Calculated properties

Crystal & Space group & Case & Method & Remark & Result & lab value \\
\hline
NiCuTe & F-43m, No. 216 & -3% biaxial strain in the (001) plane & optB86b-vdW & - & volume 16 Å³/atom & - \\
cesium tin bromide & R-3c, No. 167 & - & HSE06 & - & calculated band gap 1.2 eV & - \\
AgTeF6 & Fm-3m & +1.6% biaxial strain in the (111) plane & r²SCAN+rVV10 & - & density of states within about 0.2 eV of the Fermi level 0.175 states/eV per atom & - \\
Ca$_3$SiO & Imma, No. 74 & - & r²SCAN & - & formation energy -1.6 eV/atom & - \\
NaIrSe$_2$ & R-3m, No. 166 & - & HLE17 & - & mean electron effective mass 0.36 m_e & - \\
Cu$_2$InGaSe$_4$ & I-4, No. 82 & - & SevenNet-0 (machine-learned potential) & without LO-TO splitting & highest zone-center phonon frequency 207 cm-1 & - \\
Mg$_4$SnS$_5$ & Immm, No. 71 & - & PBEsol & doubtful & mean electronic relative permittivity 9.305; long-wavelength refractive index (mean over directions) 3.050 & - \\
SrLa$_2$SnO$_6$ & R-3, No. 148 & - & HSE06+BSE & doubtful & binding energy of the lowest direct exciton 0.844 eV; energy of the lowest bright exciton 5.011 eV; refractive index at 589 nm with excitons 2.014 & - \\
zinc indium selenide & P-42m, No. 111 & - & LDA & - & elastic constant C13 39.97 GPa; elastic constant C33 64.42 GPa; elastic constant C44 32.49 GPa; Poisson's ratio (Hill average) 0.300; longitudinal speed of sound in a polycrystal 3.683 km/s; transverse speed of sound in a polycrystal 1.968 km/s & - \\
Cs3At2IBr3Cl3 & Cm & - & r²SCAN & doubtful & hole mass (harmonic mean over directions) 1.406 m_e & - \\
ZrTi2S5Se & P3m1 & - & HSE06+D3(BJ) & - & volume 19 Å³/atom & - \\
infinite-layer SrCuO$_2$ & P4/mmm, No. 123 & +0.8% biaxial strain in the (001) plane & r²SCAN & - & lattice constant a 3.937 Å; lattice constant c 3.435 Å; density 5.713 g/cm³; mean distance to the nearest neighbour 2.129 Å; shortest distance from Sr to its first shell of neighbours 2.612 Å; longest distance from Sr to its first shell of neighbours 2.612 Å & unstrained SrCuO2 (Cmcm): density 5.32 g/cm³ (single crystal, X-ray density); unstrained SrCuO2 (tetragonal, P4/mmm): a = 3.93, c = 3.43 Å \\